DFT results

r2SCAN+D3(BJ) predicts that an Ag atom occupying a Sn lattice site in SnTiNb$_{2}$S$_{8}$ (C2) (1-in-4 replacement) has a ΔE$_{sub}$ of 0.94 eV.